At the r²SCAN level, monoclinic Au$_{2}$La$_{3}$Rh [C2/m] shows an electrons per atom (filled shells, Au 5d) of 9.6 and a band centre from the Fermi level (filled shells, Au 5d) of -5.13 eV.